Simulation summary

Ge$_2$ON$_2$ (No. 36), temperature: 300, mass of: Ge, mass: 232.0 by Boltzmann equation in r²SCAN, with Ge's mass set to 232 → relative coherence contribution to the lattice thermal conductivity at 300 K (BTE, r2SCAN, one element's mass changed) 0.0 %, 4-phonon to total scattering rate ratio τ$_{4ph}$⁻¹/τ$_{tot}$⁻¹ for heat-carrying modes with one element's mass rescaled (phonon BTE, r2SCAN, 300 K) 6 %, phonon MFP at 50% κ$_L$ accumulation at 300 K from the r2SCAN BTE with the atomic mass of one element modified 351.6 nm
Li$_2$HgSiO$_4$ (No. 62), temperature: 300, mass of: Hg, mass: 112.4 by Boltzmann equation in r²SCAN, with Hg's mass set to 112.4 → relative coherence contribution to the lattice thermal conductivity at 300 K (BTE, r2SCAN, one element's mass changed) 12 %, 4-phonon to total scattering rate ratio τ$_{4ph}$⁻¹/τ$_{tot}$⁻¹ for heat-carrying modes with one element's mass rescaled (phonon BTE, r2SCAN, 300 K) 12 %, phonon MFP at 50% κ$_L$ accumulation at 300 K from the r2SCAN BTE with the atomic mass of one element modified 36.5 nm
K$_2$Na$_3$TlO$_4$ (No. 26), temperature: 300, mass of: Tl, mass: 114.8 by Boltzmann equation in r²SCAN, with Tl's mass set to 114.8 → relative coherence contribution to the lattice thermal conductivity at 300 K (BTE, r2SCAN, one element's mass changed) 41 %, 4-phonon to total scattering rate ratio τ$_{4ph}$⁻¹/τ$_{tot}$⁻¹ for heat-carrying modes with one element's mass rescaled (phonon BTE, r2SCAN, 300 K) 12 %, phonon MFP at 50% κ$_L$ accumulation at 300 K from the r2SCAN BTE with the atomic mass of one element modified 13.0 nm